Simulation summary

P42/nmc-phase ZrO2 whose cation sites are 6.25% Nd and whose O sites are 1.56% vacant, the vacancies compensating the dopant (polar-phase (001) in-plane lattice, ε_∥ = 0%, this phase in its lowest-energy epitaxial orientation, single quasirandom Zr30Nd2O63 supercell) was studied in GGA-PBEsol (remark: not checked against measurements), where its orientationally averaged ε_∞ equals 5.46.
Within HSE06, monoclinic (P21/c) Hf0.5Zr0.5O2 with Gd on 6.25% and Ge on 3.12% of cation sites and compensating vacancies on 1.56% of O sites (zero external stress, random alloy modelled by one Zr15Hf14Gd2GeO63 SQS) (remark: not checked against measurements) is found to have an orientationally averaged ε_∞ of 4.31.